Task: estimate the r²SCAN result for monoclinic In$_{2}$Ag$_{2}$La$_{3}$ (space group C2/m).
Answer: reflectivity for light of wavelength 450 nm 48 %, reflectivity for light of wavelength 550 nm 53 %, reflectivity for light of wavelength 633 nm 57 % and reflectivity for light of wavelength 650 nm 57 %